{"formula": "(101)-oriented TlNi2S2 surface", "sg": "I4/mmm, tetragonal", "case": "3.6 Å film", "xc": "DFT (r2SCAN)", "density of electronic states g(E) within roughly 0.2 eV on either side of the Fermi level [states/eV per atom]": 0.619}
{"formula": "TaTiSiGe", "sg": "Cm, monoclinic", "xc": "DFT (PBE)", "density of electronic states g(E) within roughly 0.2 eV on either side of the Fermi level [states/eV per atom]": 0.494, "average band velocity magnitude at EF [10⁵ m/s]": 4.451}